We ran ωB97X-D3(BJ) on TS(Ti(CH3)Cl3 + Si2Cl6 → Ti(SiCl3)(CH3)Cl2 + SiCl4, gas-phase silylation) (singlet path) and found that its absolute frequency of the imaginary mode is 150 1/cm, its additional inter-reactant Ti–Cl bond distance is 2.50 Å, its order of the additional titanium-chlorine bond between the two reacting species from Mayer analysis is 0.51 and its net Hirshfeld charge on the first reactant moiety is -0.02 e.
We ran PBEsol on layered hexagonal GaN doped with 33.3 cat% Lu, held flat (clamped to the wurtzite phase's (0001) plane at +1% biaxial strain, one quasi-random Ga32Lu16N48 cell) (remark: not checked against measurements) and found that its relative energy (wurtzite film = 0) is 275.8 meV per formula unit.
When Si2Cl6 on CH3-covered, Si-terminated TaSi2(10-12) (CH3 coverage 6.5 nm⁻²) (1.53 nm² cell) is calculated with rev-vdW-DF2 (remark: the surface itself rearranges), the Cl–Si bond distance in the adsorbate is 2.05 Å and the Si–Si bond distance in the adsorbate is 2.35 Å.
When the reaction SiH3N(CH3)2* → N(CH3)2* + SiH3* on Ru/Si-terminated CsCl-type RuSi(110) precovered with 12.3 F per nm² (0.97 nm² cell) is calculated with harmonic transition-state theory on optB88-vdW//rev-vdW-DF2 (remark: the same calculation in rev-vdW-DF2 missed its lab check on clean surfaces' barriers; the surface itself rearranges; the layer rearranges into a lower form than its reference; an adsorbed state may be short-lived; it may split as it lands; the layer has a lower arrangement that the search missed; counts from the reactant's rearranged layer; the top may be too high, as its layer is in a higher form than the reactant's; may include a further rebuilding of the surface; only an estimate, as no saddle converged; may be too fast, as any rise to the separated fragments isn't counted), the log10(k_1/s⁻¹), forward step, T = 200 °C is -54.0, the log10(k_1/s⁻¹), forward step, T = 300 °C is -42.5 and the log10(k_1/s⁻¹), forward step, T = 400 °C is -34.4.
We ran HSE06 on the iron–aluminum complex (Fe_Ga–Al_Ga) in monoclinic Ga2O3 (charge +1, spin 2, on the Ga site with 6 O at a mean 2.00 Å and the Ga site with 6 O at a mean 2.00 Å, about C1 symmetry, nucleus: O with 1 Fe at 1.86 Å and 2 Ga at 1.88 to 1.89 Å, 1.86 Å from the atom with the most spin) (remark: the ground state is unsure) and found that its a_iso(¹⁷O) is -6.39 MHz, its A_dip(¹⁷O) (A∥ = A_iso + 2A_dip) is -2.94 MHz, its ¹⁷O C_Q is 6.79 MHz, its EFG asymmetry parameter η is 0.58, its net spin within the atom's Voronoi cell is 0.044 electrons and its local s-channel spin population (PAW-sphere projection) is 0.003 electrons.
We ran RPBE//rev-vdW-DF2 on the reaction Rh(C2H4)2(acac)* → Rh(C2H4)2* + acac* on Rh(211) precovered with 1.7 acac per nm² (1.78 nm² cell, acac: acetylacetonate) (remark: a lower path may have been missed; any barrier to entering the layer is left out; DFT didn't follow the whole path) and found that its transition-state energy relative to the gas-phase reactant is 2.24 eV.
We ran RPBE//rev-vdW-DF2 on NH2 on Si-terminated tetragonal WSi2(112) with 7.2 preadsorbed N atoms per nm² (1.24 nm² cell) (remark: the same calculation in rev-vdW-DF2 missed its lab check on clean surfaces; the surface itself rearranges) and found that its energy of formation from NH3(g) and H2(g) is -0.81 eV and its adsorption energy difference from the bare surface (positive if weaker) is -0.04 eV.
We ran RPBE//rev-vdW-DF2 on the loss of one H atom from adsorbed CH3CH2I to the Mo(110) surface, leaving CH2CH2I* and H*, at an oxygen precoverage of 10.7 atoms per nm² (1.12 nm² cell) (remark: the layer has a lower arrangement that the search missed; the barrier may be too high, as the path starts above the reactants' lowest state; the layer rearranges into a higher form than its reference, and a lower one may exist; further bonds break past the saddle) and found that its E_TS − E_IS, with the adsorbed reactant as initial state is 1.58 eV.
When GaSb (F-43m) at a substitutional Be doping level of 5.5×10²⁰ cm⁻³ (Ga-site dopant fraction x = 3.12%) (periodic array of neutral dopants, at the undoped r2SCAN+rVV10 lattice, no spin-orbit coupling) is calculated with LAK on r²SCAN geometries (remark: not checked against measurements), the host-core-aligned shift of the valence band maximum (VBM) with doping is 0.046 eV, the band-unfolding weight of the VBM state is 99 %, the Be share of the VB edge is 0.5 %, the dopant-induced CB edge shift (host-core reference) is 0.071 eV, the Bloch character retained by the conduction band edge is 98 % and the proportion of the CBM wavefunction residing on Be is 0.4 %.
We ran DD-r²SCAN on the selenium–gallium complex (Se_Si–Ga_Si) in diamond cubic Si (net spin 0 μB at charge +1 and 1 μB at charge 0) and found that its ΔQ in the one-dimensional configuration coordinate diagram (+1/0) is 0.91 amu^½ Å and its max. atomic displacement, +1/0 is 0.07 Å.
We ran r²SCAN on an O atom (bonded to 4 In; 3.28 Å from the defect) at an O vacancy (charge +2; the missing O was bonded to 1 In and 2 Zn; nearest metals In at 2.2 Å, Zn at 2.3 Å, Zn at 2.5 Å, In at 3.2 Å and In at 3.7 Å) in amorphous indium-zinc oxide (5:1 In:Zn) (remark: not checked against measurements; a learned potential made the glass; without the cell's charged background, about 0.2 eV higher per unit of positive charge; with the core hole its sign may differ) and found that its O 1s binding energy shift without final-state effects, relative to the O average in the defect-free film is 0.15 eV and its O 1s BE shift (initial state only, same atom, defective minus pristine) is 0.18 eV.
We ran PBEsol ΔSCF on r²SCAN+rVV10 geometries on an O atom (bonded to H and C, and to Pd of the surface) of intact adsorbed iPrOH on adsorbate-free Pd (111) facet (coverage 0.95 per nm²) and found that its BE(O 1s) relative to the Fermi edge with single-line experimental calibration is 532.31 eV.